Calculated properties

* N_O point defect close to the interface of amorphous HfO2 on amorphous InGaZn4O7, at a depth of 0.5 Å in amorphous InGaZn4O7 from interface 1: hybrid DFT (HSE06) (remark: one site in one model; the glass itself may hold the carrier; the defect moves or rebonds away from this site; this method missed its lab check) (+3/-1) charge transition level above the a-InGaZn4O7 VBM 1.89 eV
* Cl diffusion along the coincidence interface of Ir(111) with N-terminated wurtzite AlN(000-1), surface cell ratio 4:3, misorientation 30°, ε1 = 1% and ε2 = 1% in AlN: RPBE (remark: the same calculation in r2SCAN missed its lab check; an idealized interface) diffusion activation energy along [-101], including any defect formation 1.51 eV, diffusion activation energy along [1-21], including any defect formation 1.51 eV, activation energy in the easiest direction minus the bulk value -1.47 eV, activation energy of the triple product sδD_gb minus that of bulk diffusion (easiest direction) -4.08 eV
* non-crystalline Ga-Zn oxide of metal composition Ga:Zn = 5:1, Ga atom (bonded to 4 O; 3.77 Å from the defect) at an O vacancy (charge +2; the missing O was bonded to 3 Ga; nearest metals Ga at 1.8 Å, Ga at 2.4 Å, Ga at 2.6 Å, Ga at 2.9 Å and Ga at 3.3 Å): LAK on r2SCAN geometries (remark: such values missed their lab check; a learned potential made the glass; includes a lasting rearrangement of the glass) ⁷¹Ga C_Q 19.6 MHz
* baddeleyite (zirconia), complex of Ga incorporated on the Zr sublattice and an O vacancy (GaZr–VO), charge 0, spin 1/2, on the O site with 3 Zr at a mean 2.09 Å, about C1 symmetry, nucleus: Zr with 6 O at 2.04 to 2.26 Å, with the most spin: r2SCAN on HSE06 geometries (remark: this charge is never the stable one) local spin population from Voronoi analysis 0.287 electrons
* wurtzite GaN [P63mc], P on N's site next to interstitial Be, charge +1, spin 1/2, about Cs symmetry, nucleus: Ga with 4 N at 1.93 to 1.94 Å, 4.57 Å from the atom with the most spin: hybrid DFT (HSE06) (remark: this charge is never the stable one; the isotropic part lacks core polarization) ⁶⁹Ga principal hyperfine coupling constant (smallest in magnitude) 48.1 MHz, gallium-69 hyperfine parameter along the principal axis of second-strongest coupling 48.4 MHz, principal value of A(⁶⁹Ga) with the greatest magnitude 55.5 MHz
* amorphous Al2O3 on an amorphous In3GaZn2O8 substrate, added N atom (bonded to 4 In at 2.09 to 2.17 Å; 6.8 Å into the amorphous In3GaZn2O8 from the interface) at an O vacancy with added N (charge -1; 6.8 Å into the amorphous In3GaZn2O8 from the interface) in a stack: PBEsol ΔSCF on HSE06 geometries (remark: atoms' shifts narrowly missed their lab check; one small model of the interface; includes a wider rearrangement of the stack) XPS binding energy of N 1s from the valence-band edge of amorphous In3GaZn2O8, with single-line calibration to experiment 394.92 eV
* α-cristobalite SiO2(101) with 4.9 single silanols per nm², after adding 2.5 HCl per nm², one impact of a neutral 25 eV Ar atom, incident along the normal, aimed at a point 0.1 Å from the highest Si atom, on a line that passes 1.16 Å from H 0.5 Å above the top and 0.81 Å from O 0.1 Å below the top, slab at 0 K: r2SCAN molecular dynamics (remark: one trajectory, not a mean) largest depth attained by Ar along the inward normal from the uppermost host atom (negative above it) 0.30 Å, minimum projectile–Cl distance along the trajectory 2.60 Å, minimum projectile–H distance along the trajectory 1.81 Å, minimum projectile–O distance along the trajectory 1.73 Å, minimum projectile–Si distance along the trajectory 2.01 Å
* anatase titanium dioxide [I41/amd], Co incorporated on the Ti sublattice (CoTi), total spin moment of 3 μB in the +2 charge state and 2 μB in the +1 charge state, with a metastable structure in the +1 charge state: hybrid DFT (HSE06) (remark: the same atoms are lower as another defect; the spin is unsure; the host also self-traps holes; such energies were too low in their lab check) vertical emission energy for radiative hole capture at charge state +1 0.14 eV, vertical optical transition energy for hole ionization at q = +2 1.68 eV
* amorphous indium gallium zinc oxide with an atomic ratio of In:Ga:Zn = 2:1:3, O atom (bonded to 2 In and 2 Zn; 3.62 Å from the defect) at an O vacancy (charge 0; the missing O was bonded to 2 In and 1 Zn; nearest metals In at 1.7 Å, In at 2.2 Å, Zn at 2.4 Å, In at 3.0 Å and In at 3.1 Å): DFT (r2SCAN) (remark: not checked against measurements; a learned potential made the glass; with the core hole its sign may differ) initial-state O 1s binding energy relative to the average for oxygen in the defect-free film 0.07 eV, initial-state ΔBE(O 1s) vs. the same atom without the defect -0.10 eV
* gas-phase ligand exchange MoHCp(CO)3 + AlCl3 → MoHCl(CO)3 + AlCpCl2: PW6B95-D3(BJ)//ωB97X-D3(BJ) (remark: not checked against measurements) 298 K reaction enthalpy 178.2 kJ mol⁻¹
* (10-10) surface of AlN, otherwise clean, reaction In(CH3)2* → InCH3* + CH3* (decomposition of an adsorbed fragment; the group's CH3 moves to a surface Al atom that is three or more bonds from its site, and its In atom bonds to a surface N atom that is two bonds from its site) at two bonded surface atoms (Al-H and N-In(CH3)2), A_cell = 1.23 nm²: r2SCAN+rVV10 zero-point correction to the reaction energy -0.03 eV
* the aqueous oxidation of the Si-Sb bond of SiH2(OH)-SbH2 (a cluster model of antimony-doped silicon) by H2O2 with F⁻, 3 further explicit waters, etchant at 1 mol/L, its parts already together, multistep oxidation: ωB97M-V/C-PCM//B3LYP-D4 (remark: this method missed its lab check; the vibrations don't confirm a saddle) Gibbs free energy of TS2 (Si–Sb bond cleavage) relative to the separated reactants at 25 °C 39.4 kJ mol⁻¹